Relaxed structures from a DFT study of the aqueous cleavage of the Si-H bond of SiH(SiH3)F-H (a cluster model of silicon) by F⁻; 3 further explicit waters

They can include metastable forms and fragments. Learned potentials proposed many of the starting structures.

The reactants' complex (2 F, 11 H, 3 O and 2 Si atoms, charge -1, singlet), relaxed in B3LYP-D4 in a continuum of water:
18
pbc="F F F"
F 2.361 0.132 -0.417
Si 1.516 1.064 0.636
Si -0.324 2.076 -0.407
H 2.519 2.092 1.037
F -0.329 -0.839 -0.136
O 1.035 -2.843 0.838
O -2.364 -0.849 1.483
O -0.336 -1.257 -2.7
H 1.208 0.261 1.839
H -0.129 3.554 -0.439
H -1.584 1.815 0.333
H -0.454 1.617 -1.812
H 0.526 -2.066 0.48
H 1.361 -2.545 1.699
H -2.669 0.069 1.531
H -1.593 -0.822 0.854
H -0.341 -1.08 -1.719
H -0.401 -0.379 -3.102

The products' complex (2 F, 11 H, 3 O and 2 Si atoms, charge -1, singlet), relaxed in B3LYP-D4 in a continuum of water:
18
pbc="F F F"
F 0.446 -1.544 0.045
Si -1.117 -0.725 0.027
Si -0.311 1.076 1.317
H -0.691 -1.586 3.505
F -2.691 0.075 -0.012
O 1.049 0.989 -2.645
O -0.988 -0.599 -1.666
O 2.755 -0.309 -0.823
H -1.75 -1.947 0.587
H -1.207 1.371 2.473
H 1.063 0.912 1.87
H -0.29 2.317 0.485
H 0.835 1.891 -2.361
H 2.297 0.234 -1.502
H 0.299 0.437 -2.315
H -1.785 -0.212 -2.061
H 2.015 -0.813 -0.429
H 0.07 -1.569 3.504

An intermediate (2 F, 11 H, 3 O and 2 Si atoms, charge -1, singlet), relaxed in B3LYP-D4 in a continuum of water:
18
pbc="F F F"
F 0.356 -1.498 2.092
Si 1.302 -0.909 0.689
Si 0.898 1.35 1.231
H 0.422 -1.689 -0.219
F 2.202 -0.31 -0.782
O 0.282 0.366 -2.562
O -2.128 0.027 -1.212
O -2.286 -0.819 1.47
H 2.538 -1.561 1.194
H 0.209 1.56 2.535
H 2.182 2.109 1.292
H 0.069 2.021 0.189
H 0.388 1.306 -2.774
H 1.04 0.154 -1.971
H -1.26 0.135 -1.673
H -2.63 -0.585 -1.771
H -2.191 -0.549 0.53
H -1.394 -1.109 1.742
